Q: What does r2SCANh give for Rb2TiCl4F2 (C2/m)?
A: The calculated band gap is 3.31 eV.

Q: What does r2SCAN+rVV10 give for CsCl-type CaTl(110)?
A: The surface energy is 0.78 J/m2.

Q: What does HSE06+D3 give for magnesium metagermanate ilmenite (temperature: 300)?
A: The lattice thermal conductivity in its best direction at 300 K by the Boltzmann equation in HSE06 is 20.99 W/(m K), the mean lattice thermal conductivity with one isotope of each element at 300 K by the Boltzmann equation in HSE06 is 20.22 W/(m K), the share of the heat-carrying phonons' scattering that is by four-phonon collisions at 300 K by the Boltzmann equation in HSE06 is 2.7 %, the free path beyond which half of the heat is carried at 300 K by the Boltzmann equation in HSE06 is 76.9 nm, the lattice thermal conductivity along a at 300 K by the Boltzmann equation in HSE06 is 20.99 W/(m K) and the lattice thermal conductivity along b at 300 K by the Boltzmann equation in HSE06 is 20.99 W/(m K).

Measurements on AgGaGeS4 (Fdd2) find a band gap of 2.8 eV.
Q: What does r2SCAN give for AgGaGeS₄ (AGGS) (P1)?
A: The calculated band gap is 1.90 eV.